{"formula": "Co2MnB", "sg": "Amm2, no. 38", "case": "(015) surface", "xc": "r²SCAN", "surface energy γ [J/m²]": 2.12}
{"formula": "SnHgCs2", "sg": "Cmcm, no. 63", "case": "(310) surface", "xc": "r²SCAN", "surface energy γ [J/m²]": 0.21}
{"formula": "MoCrO3", "sg": "R-3, no. 148", "case": "(10-14) surface", "xc": "r2SCAN+U", "surface energy γ [J/m²]": 2.03}
{"formula": "Tc3MnO8", "sg": "C2/m, no. 12", "case": "(023) surface", "xc": "r²SCAN", "surface energy γ [J/m²]": 1.53}
{"formula": "Mn4Li2NaN3S", "sg": "P4mm, no. 99", "case": "(001) surface", "xc": "r²SCAN", "surface energy γ [J/m²]": 0.35}
{"formula": "HgRb2P", "sg": "R-3m, no. 166", "case": "(11-26) surface", "xc": "r2SCAN+rVV10", "remark": "perhaps lowered by a distortion", "surface energy γ [J/m²]": 0.36}
{"formula": "Al2IrOs3Ta2", "sg": "Pn-3m, no. 224", "case": "(211) surface", "xc": "r²SCAN", "surface energy γ [J/m²]": 2.81}
{"formula": "Ga7Ni12GeAs4", "sg": "P-6m2, no. 187", "case": "(10-10) surface, no spin", "xc": "r²SCAN", "surface energy γ [J/m²]": 1.34}
{"formula": "RuScPb2O6", "sg": "C2/m, no. 12", "case": "(11-1) surface", "xc": "r²SCAN", "surface energy γ [J/m²]": 0.85}
{"formula": "TlRb2CsAt4", "sg": "R-3m, no. 166", "case": "(0001) surface", "xc": "r2SCAN+rVV10", "remark": "may be polar", "surface energy γ [J/m²]": 0.53}
{"formula": "RhFe3Si4", "sg": "R3, no. 146", "case": "(3-1-21) surface", "xc": "r²SCAN", "surface energy γ [J/m²]": 1.95}
{"formula": "CoMo", "sg": "P21/m, no. 11", "case": "(10-2) surface", "xc": "r²SCAN", "surface energy γ [J/m²]": 2.63}